{"compound": "CuAgBr2Cl2", "space_group": "No. 5", "method": "OFR2", "remark": "not the ground state; doubtful: it includes the strain energy of another functional's geometry", "mixing energy relative to AgBrCl and CuBrCl in the P2/m structure [meV atom⁻¹]": 7.363}